First-principles data

PBEsol run on BaMnO₃ (space group P6₃mc), neutral manganese vacancy defect (Vac_Mn), calculated in a cell of 30 atoms finished: net μ_spin per cell = 11 μB, largest atomic spin magnetic moment = 2.576 μB
r2SCAN+rVV10 run on BN (space group P-6m2), Si substituting for B (site 1 of 2), 1 in 18 finished: net μ_spin per cell = 1 μB, largest atomic spin magnetic moment = 0.276 μB
PBE+D3(BJ) run on β-ZrNI, free-standing 2D crystal, layer count 1 finished: electron affinity χ = 4.35 eV
LDA run on BiSbO2Br2, sheet finished: ionization potential (IP) = 7.00 eV
PBE run on YSc₂Al₃N₆ (space group P2/m) finished: enthalpy of formation = -1.28 eV atom⁻¹
PBEsol run on NaYPd₁₀ (space group P6/mmm), neutral palladium vacancy defect (Vac_Pd) (12-fold site), calculated in a cell of 36 atoms finished: mean radial displacement of the defect's first coordination shell (positive outward) = -0.042 angstrom, greatest distance moved by any host atom = 0.168 angstrom
PBE run on ZrCoBi (space group F4̄3m), (1 1 0) facet, 10.9 Å thick film finished: electron affinity χ = 3.84 eV
HSE06 run on ScInGaN₃ (space group Imm2), neutral nitrogen self-interstitial (Nᵢ), biaxial ε∥ = -2.4% on (001) ≡ {001}_tet, 30 atoms/cell finished: theoretical energy separation between the highest filled and lowest empty states = 1.645 eV, net μ_spin per cell = 1 μB, largest atomic spin magnetic moment = 0.267 μB
SevenNet-l3i5+D3(BJ) (machine-learned potential) run on ordered GaSe₀.₇₅S₀.₂₅ (space group P3m1), germanium-for-gallium substitution (Ge_Ga) (site 1 of 4), sublattice concentration 1/16 finished: substitution energy = 0.54 eV
HSE06@PBE run on K₂Sb₄S₇ (space group C2/c) finished: theoretical largest energy gap near the Fermi level = 2.196 eV, theoretical energy separation between the highest filled and lowest empty states = 2.196 eV
PBEsol run on ordered In₀.₅Ga₀.₅As₀.₅P₀.₅ (space group P3m1), (112̄0) facet, 4.1 Å thick film finished: electron affinity χ = 3.59 eV
PBEsol run on TiCrSi₂ (space group Imm2), (1 0 0) facet, 8.9 Å thick film (remark: doubtful) finished: DOS near EF (about ±0.2 eV) = 0.691 states/eV per atom
HSE06 run on FeCoP₂S₆ (space group C2), free-standing 2D crystal, 2L finished: largest atomic spin magnetic moment = 3.512 μB
PBE run on ZnGeN₂ (space group R3m), neutral zinc vacancy defect (Vac_Zn), -0.8% biaxial strain in the (0001) plane of the ordered structure, 28-atom supercell, referenced to the pure elements (remark: doubtful: it includes the strain energy of another functional's geometry) finished: defect formation enthalpy ΔHf = 3.54 eV
HSE06@PBE run on Ge2SSe (space group P21/m), sheet, 1 layer finished: electron affinity χ = 3.10 eV
MACE-MPA-0 (machine-learned potential) run on β-GaN, lead-for-gallium substitution (Pb_Ga), sublattice concentration 1/16 finished: substitution energy = 3.58 eV